Simulation summary

| compound | system | theory | remark | result |
|---|---|---|---|---|
| (101)-oriented alpha-cristobalite SiO2 with a silanol number of 4.9 OH/nm2 (all single silanols) | reaction O-H* + SnI4 → O-SnI3* + HI (first ligand exchange), 1.63 nm² cell | RPBE//r2SCAN+rVV10 | not checked against measurements | adsorption energy before reaction (negative if bound) 0.36 eV; reaction energy (from the separated reactants to the separated products) 1.03 eV; reaction energy (from the separated reactants to the adsorbed products, before desorption) 1.03 eV; desorption energy of the gaseous product 0.00 eV |
| hydrogen-terminated silicon (110) with one Si-H bond per top-layer atom | etch step Br2(g) → Br (held as an anion, near the surface but with no covalent bond to it) + Br (on a further Si and its neighbour Si), with the surface's Si-Si parted (the first reaction of Br2 near the Si-Si chain bond of (*Si)(*SiH)2SiBr), 1.25 nm² cell | RPBE//r2SCAN+rVV10 | not checked against measurements | adsorption energy before reaction (negative if bound) -0.01 eV; reaction energy (from the separated reactants to the product) 1.01 eV |
| β-Si3N4(0001) with NH2 at 6.0 × 10¹⁴ cm⁻² and NH at 6.0 × 10¹⁴ cm⁻² | reaction N-H* + Si2H6 → N-SiH2(SiH3)* + H2 (first ligand exchange), 1.50 nm² cell | HSE06-D3(BJ)//r2SCAN+rVV10 | not checked against measurements | adsorption energy before reaction (negative if bound) -0.44 eV; reaction energy (from the separated reactants to the separated products) -0.71 eV; reaction energy (from the separated reactants to the adsorbed products, before desorption) -0.78 eV; desorption energy of the gaseous product 0.07 eV |
| Ge(111), with one H on each top Ge atom | etch step (*Ge)SiCl3 + HCl(g) → *GeH + SiCl4(g) (HCl breaking the last Si-Ge back bond), 1.25 nm² cell | HSE06-D3(BJ)//r2SCAN+rVV10 with a ωB97M-V cluster correction | not checked against measurements | adsorption energy before reaction (negative if bound) -0.21 eV; reaction energy (from the separated reactants to the separated products) -0.19 eV; reaction energy (from the separated reactants to the adsorbed products, before desorption) -0.55 eV; desorption energy of the gaseous product 0.36 eV |